Formula	Space group	System	Functional	Result
ordered Hf1.5Zr1.5C2	P3m1, no. 156	-	PBE	mean density of states in a window of roughly ±0.2 eV centred on EF 0.219 states/eV per atom
niobium tungsten molybdenum sulfide (NbWMoS6)	Cm, no. 8	-1% biaxial strain in the (100) plane	optB88-vdW	mean density of states in a window of roughly ±0.2 eV centred on EF 0.358 states/eV per atom; strain energy Es 1.581 meV per atom; mean biaxial stress (tension positive) -1.344 GPa
AsNbS4	P-6m2	-	PBE+D3(BJ)	mean density of states in a window of roughly ±0.2 eV centred on EF 0.669 states/eV per atom
SnSi4Ge5	R3m	-1% biaxial strain in the (10-10) plane	PBEsol	mean density of states in a window of roughly ±0.2 eV centred on EF 0.069 states/eV per atom; strain energy Es 2.340 meV per atom; mean biaxial stress (tension positive) -1.566 GPa